ordered ScAs0.5Sb0.5 (P4/mmm) was studied in PET-OMat-S (machine-learned potential), where its compression modulus equals 72 GPa. In2GaP2Sb (Imm2) was studied in PET-OMat-S (machine-learned potential), where its compression modulus equals 53 GPa. V5Pd (C2/m) was studied in MEAM (force field) (remark: doubtful: it relaxed to a cell whose proportions differ from the given one's by over 8%), where its compression modulus equals 175 GPa. ScIn2CrO6 (R3) was studied in PET-OMat-S (machine-learned potential), where its compression modulus equals 164 GPa. InGa2Al3P6 (C2) was studied in PBEsol, where its compression modulus equals 83 GPa. Within SevenNet-l3i5 (machine-learned potential), Pd2Cu9Au3 (I4/mmm) is found to have a compression modulus of 124 GPa. Hf2ZrN (Pnna) was studied in PET-MAD-S 1.6 (machine-learned potential), where its compression modulus equals 128 GPa. Mg2Sn5 (P4/mbm) was studied in PET-MAD-S 1.6 (machine-learned potential), where its compression modulus equals 47 GPa. K3Mg2ZnAs3O12 (C2) was studied in MACE-MPA-0 (machine-learned potential), where its compression modulus equals 47 GPa. TaMoSi (P-62m) was studied in PBEsol, where its compression modulus equals 245 GPa. Within PET-OMAD-S (machine-learned potential), LaGa2Si2 (P-3m1) is found to have a compression modulus of 71 GPa. Within SevenNet-l3i5 (machine-learned potential), Ge3Sn2Pb3 (Fmm2) is found to have a compression modulus of 37 GPa. CdPb5S6 (C2/m) was studied in r²SCAN, where its compression modulus equals 56 GPa. KInO2 (P6_3/mmc) was studied in PBEsol, where its compression modulus equals 95 GPa. Sr2ScO3Cl (P4/nmm) was studied in MACE-MPA-0 (machine-learned potential), where its compression modulus equals 72 GPa. Within rVV10, HfVS2Se2 (C2/m) is found to have a compression modulus of 40 GPa. Li2ScSbS4 (P2/m) was studied in r²SCAN, where its compression modulus equals 54 GPa. CaZnAs (C2/m) was studied in PBEsol, where its compression modulus equals 56 GPa. Within r²SCAN, Ti3Co2Cu (P-3m1) is found to have a compression modulus of 150 GPa. Within PET-OMAD-S (machine-learned potential), Nb8Mo6IrRu (Fmmm) is found to have a compression modulus of 214 GPa. Within PET-OMat-S (machine-learned potential), Mg6RhAg (I4/mmm) is found to have a compression modulus of 51 GPa. Within PET-OMat-S (machine-learned potential), Ti2AgAl3 (P3m1) is found to have a compression modulus of 92 GPa. Within EAM (force field), Pd3Ag8 (C2/m) is found to have a compression modulus of 114 GPa. Measurements on CaZrO3 (GdFeO3-type perovskite, Pnma) find a bulk modulus of 154 GPa (isothermal, from high-pressure compression). CaZrO3 (R3c) was studied in PBEsol, where its compression modulus equals 154 GPa.